Calculated properties

DFT-PBEsol predicts that Th3P4-type La3S4 has an intrinsic London penetration depth of 131 nm, a ξ_clean of 8 nm, a superconducting gap variation over the Fermi surface of 13 % and an electron–phonon coupling constant times mean square phonon energy of 360 meV².